First-principles data

compound; space group; functional; remark; σ/τ (no doping, third principal direction, T = 300 K) [×10¹⁸ per Ω m s]; σ/τ (no doping, third principal direction, T = 600 K) [×10¹⁸ per Ω m s]; σ/τ (no doping, third principal direction, T = 900 K) [×10¹⁸ per Ω m s]
Ca2Ir2Si; C2/c; r2SCAN + SOC; The undoped crystal's own electrons and holes change the coefficient by 10 μV/K or more up to 10²¹ per cm³ at 300 K, up to 10²¹ at 600 K and up to 10²¹ at 900 K, and the second set's often at heavier doping and lower temperature too. Those values, of which some even have their sign reversed, hang on the overlap, and on giving electrons and holes the same relaxation time. HSE06 gives these bands no gap; 38; 37; 37